First-principles data

With r2SCAN+rVV10, we obtain for TaVPd6 [P4/mmm] (remark: doubtful: the average over energy may be far from the value at the Fermi level itself, and can even change the other way) a spin polarisation near the Fermi level of 68.64 %. Calculations on a thin film exposing the (101̄0) face of hafnium copper telluride Hf₆CuTe₂ (thickness t ≈ 13 Å (ordered-cell indices), Ti substitution at the outermost Hf sites) with DFT (r2SCAN) yield a spin polarisation near the Fermi level of 25.35 % and a largest spin moment on one atom of 1.340 μB. Calculations on neutral V_Ni in cubic strontium iron nickel oxide Sr₂FeNiO₆ [Fm3̄m] (supercell size: 40 atoms) with DFT-LDA (remark: doubtful) yield a spin polarisation near the Fermi level of -17.17 %. Calculations on Bi substituting for Re in Nb2WReSe8 [Pmm2] (1 in 4) with r2SCAN+D3(BJ) yield a spin polarisation near the Fermi level of -31.76 %. Calculations on a (110) slab of monoclinic Fe₄ZnGa intermetallic [C2/m] (film thickness 14.0 Å) with DFT (PBEsol) (remark: doubtful) yield a spin polarisation near the Fermi level of -21.41 %. Calculations on a (101̄0) slab of hexagonal CoIn intermetallic [P6/mmm] (film thickness 10.4 Å) with r2SCAN+rVV10 (remark: doubtful) yield a spin polarisation near the Fermi level of -26.09 %. Calculations on orthorhombic Ni₁₃Au₃ intermetallic [Amm2] with DFT (PBEsol) (remark: doubtful: the average over energy may be far from the value at the Fermi level itself, and can even change the other way) yield a spin polarisation near the Fermi level of -63.29 %. With hybrid DFT (HSE06), we obtain for a (101̄0) slab of hexagonal EuCdSn intermetallic [P6₃mc] (film thickness 8.5 Å) a spin polarisation near the Fermi level of 35.41 % and a largest spin moment on one atom of 7.075 μB. With HSEsol, we obtain for a (112̄0) slab of rhombohedral RhCoPt₂ intermetallic [R3̄m] (film thickness 4.0 Å) (remark: doubtful: the cells may be in different spin or electronic states, so their differences needn't come from the stated change) a spin polarisation near the Fermi level of -24.07 %. With DFT (r2SCAN), we obtain for Pb substituting for Tl in MgTl2CoF6 [Fm-3m] (1 in 6) a spin polarisation near the Fermi level of -99.91 %, a net spin moment of the cell of 8 μB and a largest spin moment on one atom of 2.467 μB. Calculations on a (110) slab of tetragonal Hf₃ZrFe₄ intermetallic [P4/mmm] (film thickness 6.6 Å) with DFT (PBEsol) yield a spin polarisation near the Fermi level of -47.80 % and a largest spin moment on one atom of 1.149 μB. Calculations on Zr substituting for Sc in ScIrCoGa [F-43m] (1 in 8) with DFT (r2SCAN) (remark: doubtful) yield a spin polarisation near the Fermi level of 10.86 % and a net spin moment of the cell of 2.885 μB. Calculations on Mn substituting for Ru in RuO2 [P42/mnm] (1 in 8) with DFT (r2SCAN) yield a spin polarisation near the Fermi level of 10.09 % and a largest spin moment on one atom of 2.680 μB. With OFR2, we obtain for cubic VAu₃ intermetallic [Pm3̄m] a spin polarisation near the Fermi level of 57.02 % and a largest spin moment on one atom of 2.569 μB. Calculations on neutral Fe_Ti in trigonal titanium iron aluminum silicide Ti₃FeAl₃Si₂ [P31m] (supercell size: 27 atoms) with hybrid DFT (HSE06) yield a spin polarisation near the Fermi level of -2.02 % and a largest spin moment on one atom of 3.004 μB. With DFT (r2SCAN), we obtain for the (001) surface of NaCrF6 [Fm-3m] (12.2 Å film) a spin polarisation near the Fermi level of 100 % and a largest spin moment on one atom of 0.996 μB. Calculations on orthorhombic ZrTaNbMoS₈ [Pmm2] with rVV10 yield a spin polarisation near the Fermi level of 12.78 %, a shear modulus (Hill average) of 23.05 GPa, a Young's modulus (Hill average) of 59.97 GPa, a highest zone-centre vibration of the computed cell of 376.0 cm⁻¹, a largest spin moment on one atom of 0.410 μB and an energy of mixing from ZrTa2MoS8 and ZrNb2MoS8 in the Pmm2 structure of 1.854 meV/atom. Calculations on As substituting for Se (next to 1 Hf and 2 Ti) in a sheet of Hf2Ti2VSe10 (5% As) with DFT (r2SCAN) (remark: doubtful: the cells may differ in a second way, such as a distortion that only some of them made, so their differences needn't come from the stated change) yield a spin polarisation near the Fermi level of 45.57 %, a net spin moment of the cell of 1.818 μB and a largest spin moment on one atom of 1.273 μB. Calculations on cubic sodium rhodium fluoride NaRhF₆ [Fm3̄m] with v2-sregTM yield a spin polarisation near the Fermi level of -98.82 % and a largest spin moment on one atom of 1.166 μB. Calculations on trigonal europium cadmium antimonide EuCd₂Sb₂ [P3̄m1] with DFT (PBEsol) yield a spin polarisation near the Fermi level of 91.17 % and a largest spin moment on one atom of 6.875 μB. With DFT (PBEsol), we obtain for the (010) surface of Fe2CoNi3 [Cmmm] (10.4 Å film) (remark: doubtful) a spin polarisation near the Fermi level of -68.41 %. With DFT (r2SCAN), we obtain for a sheet of TiCo2Se3 [P21/m] (1 layer) a spin polarisation near the Fermi level of -73.73 % and a largest spin moment on one atom of 1.891 μB. Calculations on a neutral O interstitial in LaFe3Ge2 [P63/mmc] (36-atom cell) with hybrid DFT (HSE06) yield a spin polarisation near the Fermi level of -17.54 % and a largest spin moment on one atom of 3.054 μB. Calculations on neutral Cr_Ir (site 2 of 2) in hexagonal TiCrIr₆ intermetallic [P6̄m2] (supercell size: 24 atoms) with r2SCAN+rVV10 yield a spin polarisation near the Fermi level of 12.33 % and a largest spin moment on one atom of 2.552 μB. With WC, we obtain for orthorhombic V₃Co₁₃ intermetallic [Amm2] (remark: doubtful: the average over energy may be far from the value at the Fermi level itself, and can even change the other way) a spin polarisation near the Fermi level of -25.65 %. Calculations on neutral Hf_Fe in rhombohedral Hf₂Mn₃Fe intermetallic [R3̄m] (supercell size: 24 atoms) with DFT (PBEsol) yield a spin polarisation near the Fermi level of 12.71 %, a net spin moment of the cell of 8.824 μB and a largest spin moment on one atom of 1.167 μB. With DFT (PBEsol), we obtain for a thin film exposing the (001) face of Fe₄Co₃ intermetallic (parent-cubic {100} orientation, thickness of about 10 Å, with replacement of the outermost iron by chromium) (remark: doubtful) a spin polarisation near the Fermi level of 40.47 %. With DFT (PBEsol), we obtain for a neutral In-on-Cr antisite in InCrFBr2 [P4/mmm] (30-atom cell) (remark: doubtful) a spin polarisation near the Fermi level of 86.00 %. Calculations on a (110) slab of tetragonal chromium tantalum carbide CrTaC₂ [P4/mmm] (film thickness 4.3 Å) with hybrid DFT (HSE06) (remark: doubtful) yield a spin polarisation near the Fermi level of 30.07 % and a largest spin moment on one atom of 2.477 μB. With DFT (r2SCAN), we obtain for neutral V_Co in tetragonal manganese cobalt silicide MnCo₂Si [P4/mmm] (supercell size: 32 atoms) (remark: doubtful: the average over energy may be far from the value at the Fermi level itself, and can even change the other way) a spin polarisation near the Fermi level of 57.00 %. Calculations on a thin film exposing the (110) face of Co₃Pt₂Al intermetallic (film thickness ca. 8 Å, Miller indices {110} in the underlying tetragonal lattice, Mn substitution at the outermost Al positions) with SOGGA yield a spin polarisation near the Fermi level of -57.60 % and a largest spin moment on one atom of 3.264 μB. With DFT (r2SCAN), we obtain for rhombohedral manganese(II) selenide (MnSe) [R3̄m] (remark: not the ground state) a spin polarisation near the Fermi level of 16.07 % and a largest spin moment on one atom of 4.306 μB.